Calculated properties

Task: estimate the r2SCAN+rVV10 result for amorphous Hf56Si26La18 oxide (remark: a learned potential made the glass).
Answer: clamped-ion relative permittivity 3.74 and ε_static 16.0

Task: estimate the r2SCAN+rVV10 result for melt-quenched amorphous (SiO₂)₀.₅₂₄(Ta₂O₅)₀.₁₉(ZrO₂)₀.₂₈₆ (remark: a learned potential made the glass).
Answer: clamped-ion relative permittivity 3.28 and ε_static 10.1

Q: What does r2SCAN+rVV10 give for melt-quenched amorphous (SnO₂)₀.₅₆(ZnO)₀.₄₄ (remark: a learned potential made the glass)?
A: The clamped-ion relative permittivity is 4.31 and the ε_static is 15.7.

Q: What does r2SCAN+rVV10 give for melt-quenched amorphous 50.4CaO-27.3Al₂O₃-9.2BaO-2.2Y₂O₃-4.8B₂O₃-6.2MgO (mol%) (remark: a learned potential made the glass)?
A: The clamped-ion relative permittivity is 2.97 and the ε_static is 11.1.

Q: What does r2SCAN+rVV10 give for melt-quenched amorphous Hf₀.₅₁Zr₀.₂₉Lu₀.₁₂Si₀.₀₈O₁.₂₀₃N₀.₄₉₁ (remark: a learned potential made the glass)?
A: The clamped-ion relative permittivity is 5.14 and the ε_static is 23.3.

Task: estimate the r2SCAN+rVV10 result for melt-quenched amorphous Si₀.₆Al₀.₄O₁.₀₅₅N₀.₄₉₇ (remark: a learned potential made the glass).
Answer: clamped-ion relative permittivity 2.96 and ε_static 6.81

Task: estimate the r2SCAN+rVV10 result for amorphous Zr88Y12 oxide (remark: a learned potential made the glass).
Answer: clamped-ion relative permittivity 4.75 and ε_static 25.3

Q: What does r2SCAN+rVV10 give for melt-quenched amorphous (ZrO₂)₀.₇₀₅(Ta₂O₅)₀.₁₃₆(HfO₂)₀.₁₅₉ (remark: a learned potential made the glass)?
A: The clamped-ion relative permittivity is 4.65 and the ε_static is 22.8.

Task: estimate the r2SCAN+rVV10 result for amorphous Al57Si43 oxide (remark: a learned potential made the glass).
Answer: clamped-ion relative permittivity 2.49 and ε_static 5.99

Q: What does r2SCAN+rVV10 give for melt-quenched amorphous Si₂₄Se₇₆ (remark: a learned potential made the glass)?
A: The clamped-ion relative permittivity is 5.05 and the ε_static is 6.36.

Task: estimate the r2SCAN+rVV10 result for melt-quenched amorphous As₁₀Se₇₆S₁₄ (remark: a learned potential made the glass).
Answer: clamped-ion relative permittivity 7.20 and ε_static 9.35

Q: What does r2SCAN+rVV10 give for amorphous Zr90Ge5Hf5 oxide (remark: a learned potential made the glass)?
A: The clamped-ion relative permittivity is 4.68 and the ε_static is 23.9.

Q: What does r2SCAN+rVV10 give for melt-quenched amorphous Ge₂₇Te₂₆Se₂₆S₂₁ (remark: a learned potential made the glass)?
A: The clamped-ion relative permittivity is 7.66 and the ε_static is 11.9.

Task: estimate the r2SCAN+rVV10 result for melt-quenched amorphous Si₁₈Sb₂₁S₆₁ (remark: a learned potential made the glass).
Answer: clamped-ion relative permittivity 5.31 and ε_static 10.2

Q: What does r2SCAN+rVV10 give for melt-quenched amorphous (HfO₂)₀.₇₄(GeO₂)₀.₂₆ (remark: a learned potential made the glass)?
A: The clamped-ion relative permittivity is 4.08 and the ε_static is 16.9.

Task: estimate the r2SCAN+rVV10 result for melt-quenched amorphous (B₂O₃)₀.₃₄₅(Al₂O₃)₀.₃₃₆(SiO₂)₀.₃₁₉ (remark: a learned potential made the glass).
Answer: clamped-ion relative permittivity 2.45 and ε_static 5.56

Q: What does r2SCAN+rVV10 give for amorphous Zn58Sn31Mg11 oxide (remark: a learned potential made the glass)?
A: The clamped-ion relative permittivity is 4.15 and the ε_static is 14.3.

Q: What does r2SCAN+rVV10 give for amorphous Ge24Si10Se41Te25 (remark: a learned potential made the glass)?
A: The clamped-ion relative permittivity is 8.43 and the ε_static is 13.8.

Task: estimate the r2SCAN+rVV10 result for melt-quenched amorphous (HfO₂)₀.₆₈₄(Ta₂O₅)₀.₃₁₆ (remark: a learned potential made the glass).
Answer: clamped-ion relative permittivity 4.45 and ε_static 19.9

Task: estimate the r2SCAN+rVV10 result for amorphous Si–La–O–N (37.3 at.% Si, 2.8 at.% La, 22.2 at.% O and 37.7 at.% N) (remark: a learned potential made the glass).
Answer: clamped-ion relative permittivity 3.57 and ε_static 8.24

Task: estimate the r2SCAN+rVV10 result for melt-quenched amorphous (SnO₂)₀.₆₀₂(SiO₂)₀.₃₂₃(Al₂O₃)₀.₀₇₅ (remark: a learned potential made the glass).
Answer: clamped-ion relative permittivity 3.33 and ε_static 10.8

Task: estimate the r2SCAN+rVV10 result for melt-quenched amorphous (Al₂O₃)₀.₃₀₄(B₂O₃)₀.₂₉₆(SiO₂)₀.₄ (remark: a learned potential made the glass).
Answer: clamped-ion relative permittivity 2.36 and ε_static 5.42

Q: What does r2SCAN+rVV10 give for melt-quenched amorphous (In₂O₃)₀.₃₄₂(ZnO)₀.₂₉₅(SnO₂)₀.₂₄₂(HfO₂)₀.₁₂₁ (remark: a learned potential made the glass)?
A: The clamped-ion relative permittivity is 4.37 and the ε_static is 16.8.

Q: What does r2SCAN+rVV10 give for melt-quenched amorphous (ZnO)₀.₄₆₂(In₂O₃)₀.₁₈₃(ZrO₂)₀.₃₅₅ (remark: a learned potential made the glass)?
A: The clamped-ion relative permittivity is 4.37 and the ε_static is 18.9.